Computed values

r2SCAN meta-GGA run on Ta2Rh2InSb (I-42d) finished: electron effective mass for density of states calculations = 0.53 m0, NC (300 K) = 9.6e+18 cm⁻³, CB1–CB2 separation = 0.00 eV, hole effective mass mp* = 0.52 m0, hole DOS mass mdh = 1.1 m0, VB effective density of states at 300 K = 2.7e+19 cm⁻³
r2SCAN meta-GGA run on LaBTeO5 (Pbca) finished: electron effective mass for density of states calculations = 3.2 m0, NC (300 K) = 1.4e+20 cm⁻³, CB1–CB2 separation = 0.00 eV, hole effective mass mp* = 5.9 m0, hole DOS mass mdh = 5.7 m0, VB effective density of states at 300 K = 3.4e+20 cm⁻³